First-principles data

[r²SCAN] Zr3NiSi3 (space group C2/m): elastic constant (C46) = 7.9 GPa
[r²SCAN] Co4LaCaSi2 (space group P-6m2): elastic constant (C11) = 232 GPa, elastic constant (C12) = 92.2 GPa, elastic constant (C13) = 24.2 GPa, elastic constant (C33) = 138 GPa, elastic constant (C44) = 13.7 GPa
[r2SCAN+rVV10] C20H17N3O3 (space group P1): elastic constant (C11) = 16.9 GPa, elastic constant (C12) = 12.7 GPa, elastic constant (C13) = 12.2 GPa, elastic constant (C22) = 25.9 GPa, elastic constant (C23) = 13.0 GPa, elastic constant (C33) = 17.3 GPa
[r2SCAN+U] V4Zn2O9 (space group P-1): elastic constant (C11) = 343 GPa, elastic constant (C12) = 169 GPa, elastic constant (C13) = 143 GPa, elastic constant (C22) = 305 GPa, elastic constant (C23) = 133 GPa, elastic constant (C33) = 304 GPa
[r²SCAN] potassium formate (space group Cmcm): elastic constant (C44) = 9.6 GPa, elastic constant (C55) = 7.9 GPa, elastic constant (C66) = 13.8 GPa
[r2SCAN+rVV10] molybdenyl nitrate (space group P21/c): elastic constant (C11) = 28.6 GPa, elastic constant (C12) = 4.7 GPa, elastic constant (C13) = 9.2 GPa, elastic constant (C22) = 24.7 GPa, elastic constant (C23) = 5.4 GPa, elastic constant (C33) = 19.9 GPa
[r²SCAN] In12PdLa4 (space group Im-3m): elastic constant (C11) = 111 GPa, elastic constant (C12) = 37.6 GPa, elastic constant (C44) = 41.4 GPa
[r²SCAN] Ru2CuBa3O9 (space group P21/m): elastic constant (C46) = 7.0 GPa
[r²SCAN] In2PdMg2 (space group I4/mmm) (remark: elastically unstable): elastic constant (C11) = 77.9 GPa, elastic constant (C12) = 46.0 GPa, elastic constant (C13) = 46.1 GPa, elastic constant (C33) = 65.3 GPa, elastic constant (C44) = -71.3 GPa, elastic constant (C66) = 27.2 GPa
[r²SCAN] ThCF (space group C2/m): elastic constant (C11) = 184 GPa, elastic constant (C12) = 80.6 GPa, elastic constant (C13) = 72.5 GPa, elastic constant (C22) = 214 GPa, elastic constant (C23) = 86.5 GPa, elastic constant (C33) = 191 GPa
[r²SCAN] In2CuBa (space group Cmcm): elastic constant (C11) = 77.1 GPa, elastic constant (C12) = 31.4 GPa, elastic constant (C13) = 33.7 GPa, elastic constant (C22) = 60.3 GPa, elastic constant (C23) = 21.9 GPa, elastic constant (C33) = 83.5 GPa
[r²SCAN] PdFeP6 (space group C2/m): elastic constant (C44) = 106 GPa, elastic constant (C55) = 111 GPa, elastic constant (C66) = 105 GPa, elastic constant (C15) = 8.7 GPa, elastic constant (C25) = -0.5 GPa, elastic constant (C35) = -8.6 GPa